DFT results

Calculations on an ordered monolayer of the thiol C12H23F3S (R-SH → RS* + ½ H2, R = 12,12,12-trifluorododecyl) on bare Al(111) (4.15 molecules per nm², 2 per cell) with rev-vdW-DF2 (remark: not checked against measurements) yield a work function of the uncoated surface of 4.23 eV.
Calculations on an ordered monolayer of the phosphonic acid C8H19O3P (R-PO(OH)2 → RPO3H* + H*, R = octyl, H* on a surface anion) on bare RuO2(110) surface (2-molecule cell, 5.1 molecules/nm²) with optB88-vdW on rev-vdW-DF2 geometries (remark: not checked against measurements; r2SCAN+rVV10's magnetism here may be an artefact; noisy by about 0.05 eV) yield a work function of the uncoated surface of 5.75 eV.
Calculations on an ordered monolayer of the amine C6H7N (R-NH2 → RNH2*, R = phenyl) on clean Pt(111) single-crystal surface (2-molecule cell, 5 molecules/nm²) with rev-vdW-DF2 (remark: not checked against measurements) yield a work function of the uncoated surface of 5.96 eV.
Calculations on an ordered monolayer of the thiol C10H5F17S (R-SH → RS* + ½ H2, R = 1H,1H,2H,2H-perfluorodecyl) on bare Cu(110) (3.19 molecules per nm², 2 per cell) with rev-vdW-DF2 (remark: not checked against measurements) yield a work function of the uncoated surface of 4.73 eV.